[PBEsol on HSE06 geometries] zinc-blende GaAs [F-43m], As on Ga's site next to O on As's site, charge 0, spin 1/2, about C3v symmetry, nucleus: As with 3 As at 2.49 Å, part of the defect and with the most spin (remark: this charge is never the stable one; the cell is far too small for this state; the isotropic part lacks core polarization; in a test radical the isotropic part was over 25% off the all-electron value): ⁷⁵As isotropic hfcc = 479 MHz, ⁷⁵As anisotropic HFCC (A∥ − A_iso)/2 = 13.5 MHz